Calculated properties

1. Mn3C2 (Pnma, no. 62): r²SCAN logarithmic volume derivative of the magnetic moment 1.70, bulk modulus under hydrostatic loading 176 GPa
2. ScPaTe4 (C2/m): r²SCAN+rVV10 electron effective mass along [010] 4.4 m0, m_e* at 4° from c 18 m0
3. Ti4GaC2Sb (P-6m2, no. 187): r²SCAN modulus of rigidity 96.7 GPa, Young's modulus of elasticity 238 GPa, Poisson coefficient 0.23, crystal density 5.92 g/cm^3, bulk modulus under hydrostatic loading 147 GPa, universal anisotropy factor A_U 0.03
4. Cs3HSe2O8 (C2/c): r²SCAN shifted to the HSE06 gap direct absorption onset at α = 1 μm⁻¹ 6.83 eV, calculated absorption edge offset above E_g 0.74 eV, direct absorption onset at α = 10 μm⁻¹ 7.20 eV, α at 589 nm (direct transitions only) 0.00 per μm, limiting efficiency of a 0.5-micrometre-thick solar cell based on the direct absorption spectrum 0.0 %
5. TaVP (P-62m, no. 189): r²SCAN reflectivity at 450 nm 56 %, reflectivity at 550 nm 59 %, reflectivity at 633 nm 62 %, reflectivity at 650 nm 62 %
6. Ti6Bi2As (P-62m, no. 189): r²SCAN cell volume per atom 18.7 Å³ per atom
7. CsMnGa2(PO4)3·2H2O (C2/c, no. 15): r²SCAN+U formation energy relative to the convex hull 0.0 meV/atom, crystal density 3.64 g/cm^3
8. La6Bi2TeSe3 (C2/m, no. 12): r²SCAN+rVV10 (remark: metallic, and in good metals electrons carry most of the heat) K/G 1.86, longitudinal wave velocity 3.96 km s⁻¹, transverse elastic wave velocity v_t 2.22 km s⁻¹, average elastic wave velocity v_m 2.47 km s⁻¹, Debye temperature T_D 232 K, minimum phonon thermal conductivity 0.47 W/m-K
9. Ca3Ag2Au (Cmmm, no. 65): r²SCAN Ca–Au nearest-neighbor distance 3.10 angstrom, Ca–Ag nearest-neighbor distance 3.16 angstrom
10. La4CSe3 (P2/c, no. 13): r²SCAN+rVV10 unscreened plasma frequency 2.93 eV, root-mean-square Fermi velocity 4.57 ×10⁵ m/s, bulk resistivity × electron mean free path 28.1 ×10⁻¹⁶ Ω m², smallest principal plasma frequency 2.29 eV, maximum plasma frequency 3.37 eV, figure of merit ρλ along the optimal transport axis 23.2 ×10⁻¹⁶ Ω m²
11. La4PdTe3 (Cmmm, no. 65): r²SCAN+rVV10 orbital-resolved DOS at E_F for La 5d (eV⁻¹ per La atom) 0.95, orbital-resolved DOS at E_F for La 4f (eV⁻¹ per La atom) 0.11, orbital-resolved DOS at E_F for Pd 4d (eV⁻¹ per Pd atom) 0.081, orbital-resolved DOS at E_F for Te 5s (eV⁻¹ per Te atom) 0.005, orbital-resolved DOS at E_F for Te 5p (eV⁻¹ per Te atom) 0.074
12. C14H11GdN2O11 (P-1, no. 2): HSE calculated smallest direct gap 3.80 eV